Calculated properties

1. transition state in the aqueous oxidation of the Ge-Ge bond of Ge(GeH3)2(OH)-GeH3 (a cluster model of germanium) by H2O2 with HCl, 3 further explicit waters, etchant at 1 mol/L, its parts already together, one-step oxidation; at this point: 2 Ge-O bonds form, Ge-Ge breaks and O-O breaks: B3LYP-D4/C-PCM Ge(central)–Ge(leaving) bond length 2.490 angstrom, imaginary frequency (absolute value) 35 1/cm, forming Ge–O bond distance 2.166 angstrom, attack angle relative to the bond to the leaving group 71 deg
2. first transition state in the aqueous cleavage of the Ge-Ge bond of Ge(OGeH3)(GeH3)2-GeH3 (a cluster model of germanium under its native oxide) by HF2⁻, 3 further explicit waters, etchant at 1 mol/L, direct path with no adduct; at this point: Ge-F forms and Ge-Ge breaks: B3LYP-D4/C-PCM Ge(central)–Ge(leaving) bond length 3.610 angstrom, imaginary frequency (absolute value) 35 1/cm, forming Ge–F bond distance 1.864 angstrom, attack angle relative to the bond to the leaving group 168 deg
3. third transition state in the aqueous oxidation of the Ge-Ge bond of GeH2(OH)-GeH3 (a cluster model of germanium) by H2SO5, 3 further explicit waters, etchant at 1 mol/L, its parts already together, multistep oxidation; at this point: 2 Ge-O bonds form, Ge-Ge breaks, O-O breaks and H transfer: B3LYP-D4/C-PCM Ge(central)–Ge(leaving) bond length 2.579 angstrom, imaginary frequency (absolute value) 501 1/cm, forming Ge–O bond distance 3.163 angstrom, attack angle relative to the bond to the leaving group 95 deg